r2SCAN meta-GGA predicts that beta-strontium carbodiimide in R-3m has a theoretical least direct gap of 4.49 eV.